At the PBEsol level, RhPt2B (Pmmn) shows an enthalpy of formation of -0.2 eV/atom.
According to LDA, Ru₂CuAl₃ (P4/mmm) has a N(E) within ~0.4 eV of E_F of 0.404 states/eV per atom.
According to OFR2, Gd substituting for Zr in ZrGeO4 (I41/a) (1 in 4) has a net magnetic moment of the simulation cell (spin only) of 6 Bohr magnetons and a largest local spin magnetic moment μ_spin of 6.616 Bohr magnetons.
At the LDA level, Hg substituting for Ga (12-fold site) in Y7Ga3N2 (P2/m) (1 in 6) shows a N(E) within ~0.4 eV of E_F of 0.536 states/eV per atom.
According to SOGGA, SrAg₃Al₂ (P6/mmm) has a N(E) within ~0.4 eV of E_F of 0.470 states/eV per atom.
According to r2SCAN, a (100) slab of Li₂BaSiTe₄ (I4̄2m) (11.2 Å slab) has an IP of 5.7 eV.
At the SevenNet-0 (machine-learned potential) level, a (112̄0) slab of CaSn₂ (R3̄m) (6.6 Å slab) shows a surface energy γ of 0.5 J m⁻².
According to rev-vdW-DF2, a (100) slab of MgZn₂S₂Se (Imm2) (3.9 Å slab) has an IP of 6.3 eV.
At the PBEsol level, Zn₇HgSe₂Te₄S₂ (P1) shows an electron band mass of 0.08 m₀.
At the HSE12s level, Cu₂FeGeSe₄ (Fmm2) shows a largest local spin magnetic moment μ_spin of 3.554 Bohr magnetons.
At the MVS level, L12 Ni₃Sn shows a N(E) within ~0.4 eV of E_F of 0.837 states/eV per atom.
At the PBEsol level, Au_Ag (site 3 of 3) in CoAg (P3̄m1) (4.17% Au-doped) shows a N(E) within ~0.4 eV of E_F of 0.832 states/eV per atom, a spin polarization near the Fermi level of -57.42 %, a net magnetic moment of the simulation cell (spin only) of 38.21 Bohr magnetons and a largest local spin magnetic moment μ_spin of 1.709 Bohr magnetons.
According to HISS, neutral Hᵢ in ZrNb₂MoS₈ (Imm2) (24-atom simulation cell) (remark: doubtful) has a net magnetic moment of the simulation cell (spin only) of 2.989 Bohr magnetons.
At the r2SCAN level, a (100) slab of PrCuSb₂ (P4/nmm) (4.3 Å slab) (remark: doubtful: it includes the strain energy of another functional's geometry) shows a surface energy γ of 0.7 J m⁻².
At the rev-vdW-DF2 level, ZrNbW2N4 (P-6m2) shows a N(E) within ~0.4 eV of E_F of 0.286 states/eV per atom.
According to r2SCAN, a (110) slab of BaMg₃Ga₂ (C2/m) (8.8 Å slab) has a nearest-neighbor distance averaged over all atoms of 2.811 Å, a slab thickness d between the centres of the outermost atoms of 8.102 Å and a shortest interatomic distance of 2.487 Å.